DFT results

1. In2Si2O7 (space group C2/m): DFT (r2SCAN) lattice thermal conductivity along the most conductive direction at 300 K (BTE, r2SCAN) 10.87 W/(m·K)
2. Zn5SeS4 (space group I-4m2): DFT (r2SCAN) mass per unit volume 4.39 g/cm^3, signed distance to the hull of all other phases (positive above) 6 meV per atom, cohesive energy 3.11 eV/atom